Simulation summary

At the AM05 level, MnRh₃Ga₂ in No. 10 shows a net magnetization of 0.74 Bohr magnetons per atom. According to DFT (PBEsol), the (11-20) surface of wurtzite manganese telluride (slab thickness = 6.6 Å) (remark: not the ground state) has a net magnetization of 2.48 Bohr magnetons per atom. At the HSE06 hybrid DFT level, a neutral vacancy on the Cl sublattice (V(Cl)) in a sheet of cobalt(III) chloride (32-atom cell, Cl-rich growth conditions) (remark: doubtful: the cell may not be fully relaxed) shows a formation energy E_f of 0.94 eV. According to TASK, hafnium silicate in No. 141 has a calculated largest eigenvalue gap in the neighborhood of the Fermi level of 6.859 eV and a calculated energy of the lowest unoccupied state relative to the highest occupied state of 6.859 eV. In experiments on HfSiO4 (amorphous), the band gap is 6.0 eV. At the r2SCAN meta-GGA level, N substituting for C (N(C)) in Ni₃AuC in No. 221 (1 out of 7) shows a ΔE_sub of -0.74 eV. At the r2SCAN+rVV10 level, the (100) surface of ZrRhPdAl in No. 119 (slab thickness = 8.3 Å) (remark: doubtful: it includes the strain energy of another functional's geometry) shows a surface energy γ of 2.06 J/m². At the DFT (PBEsol) level, a neutral Hf vacancy in Ba2HfTe4 in P21/m (28-atom cell) (remark: doubtful) shows a total magnetization of the cell of 0.214 μ_B and a largest single-site spin moment (m_max) of 0.088 μ_B. According to DFT (PBEsol), Si substituting for N (Si(N)) (site 2 of 4) in In₃N₂P in No. 1 (1 out of 16) (remark: doubtful) has a ΔE_sub of 1.24 eV. At the SevenNet-0 (machine-learned potential) level, a neutral vacancy on the Ni sublattice (V(Ni)) in CoNi in No. 164 (36-atom cell, Ni-rich growth conditions) shows a formation energy E_f of 1.07 eV. According to DFT-LDA, AlTe in Fm-3m has an atomic volume of 23.7 A^3/atom. At the HISS level, Nd substituting for La in BaLa2O4 in Fd-3m (1 in 8) shows a calculated energy of the lowest unoccupied state relative to the highest occupied state of 5.245 eV, a total magnetization of the cell of 3 μ_B and a largest single-site spin moment (m_max) of 2.903 μ_B. At the DFT-LDA level, the (0001) surface of Ca₃InN₃ in No. 176 (slab thickness = 12.5 Å) (remark: doubtful: it includes the strain energy of another functional's geometry) shows a surface energy γ of 0.75 J/m². At the r2SCAN meta-GGA level, GdRhSi in Pnma shows a net magnetization of 2.41 Bohr magnetons per atom. According to SG4, K₃GaH₆ in No. 225 has an atomic volume of 15.2 A^3/atom. At the DFT (PBEsol) level, Nb₆C₅N in No. 162 shows a formation energy from the elements of -0.69 eV atom⁻¹. According to DFT (PBEsol), a (110) film of ScNi (thickness ≈ 9 Å, Cu substituted for the outermost Ni) has an E_vac − E_F of 3.46 eV. According to r2SCAN+SOC, neutral Pt on the Mg site (Pt(Mg)) in Mg₃Y₃PtCuZn in No. 143 (27-atom cell, chemical potentials of the pure elements) has a formation energy E_f of -1.31 eV. According to DFT (PBEsol), HgZn₂SSe₂ in No. 44 has an atomic volume of 23.2 A^3/atom. According to r2SCAN meta-GGA, NbWMo in C2/m has a minimum interatomic distance of 2.743 Å. According to MEAM (force field), Co6Pd in R-3m has a lowest optical phonon frequency at Γ (imaginary shown as negative) of 64.42 cm⁻¹. At the BEEF-vdW level, Ca substituting for Ta (Ca(Ta)) in fergusonite lutetium tantalate in No. 15 (1 out of 4) shows a total magnetization of the cell of 3 μ_B and a largest single-site spin moment (m_max) of 0.519 μ_B. At the r2SCAN meta-GGA level, La₂IrRh₂Hg in No. 12 shows a formation energy from the elements of -0.59 eV atom⁻¹. According to MS0, MgScGa in No. 157 has a density of states within about 0.4 eV of the Fermi energy of 0.391 states/eV per atom. According to r2SCAN meta-GGA, the (010) surface of Pd₆ZnIn₅ in No. 12 (slab thickness = 6.8 Å) has a surface energy γ of 0.84 J/m². According to DFT (PBEsol), a neutral vacancy on the Nb sublattice (V(Nb)) (14-fold site) in Ti₄Nb₃Pd in No. 47 (32-atom cell, chemical potentials of the pure elements) has a formation energy E_f of 2.22 eV. According to HSE06 hybrid DFT, the (010) surface of Pd₃Te₂ in No. 72 (slab thickness = 5.5 Å) has an E_vac − E_F of 4.74 eV. At the PBEsol+SOC level, a (001) film of DyTiGe (with a thickness of about 8 Å) shows a net magnetization of 1.66 Bohr magnetons per atom. According to SCAN+rVV10, In₃GaV₄O₁₆ in No. 5 has a hole effective mass (harmonic mean over directions) of 1.342 mₑ. At the optB88-vdW level, B2 MnPd shows a density of states within about 0.4 eV of the Fermi energy of 0.671 states/eV per atom and a largest single-site spin moment (m_max) of 3.827 μ_B. When MnPd (P4/mmm) is measured, the ordered moment is 4.4 μB (for Mn, neutron diffraction). According to HSE06 hybrid DFT, Mn substituting for Si (site 2 of 2) in 4H-SiC in P63mc (1 in 16) has a total magnetization of the cell of 3 μ_B and a largest single-site spin moment (m_max) of 3.359 μ_B. At the mBEEF level, Ga substituting for Sn (Ga(Sn)) in RbSn₂Cl₅ in No. 140 (12.5% Ga doping) shows a total magnetization of the cell of 1.001 μ_B and a largest single-site spin moment (m_max) of 0.421 μ_B. According to HSE06 hybrid DFT, a neutral Ag-on-In antisite (next to 9 Ag and 3 In) in Ag5In4 in P-1 (36-atom cell) has a density of states within about 0.4 eV of the Fermi energy of 0.287 states/eV per atom.